DFT results

According to GGA-PBE, OsSbSe (space group P2$_1$3) has a volume of 20 Å³/atom.
At the r2SCAN+rVV10 level, Rb$_3$CrMn$_2$As$_3$ (space group Cmme) shows a heat of formation of -0.6 eV atom⁻¹.